- ZnInGeAs3 in Cm, +3% biaxial strain in the (001) plane, other dimensions held: optB88-vdW density of states within about 0.2 eV of the Fermi level 0.048 states/eV per atom
- CGaW2 in P63/mmc: PET-OMAD-S (machine-learned potential) volume 13.2 Å³/atom
- Al2Ni5Pd in I4/mmm: PET-OMat-S (machine-learned potential) formation energy -0.43 eV/atom
- half-Heusler RhSbTh: MACE-MPA-0 (machine-learned potential) shear modulus (Hill average) 46.85 GPa, Young's modulus (Hill average) 124.8 GPa, elastic constant C11 202.7 GPa, elastic constant C12 84.57 GPa, elastic constant C44 40.10 GPa, Poisson's ratio (Hill average) 0.332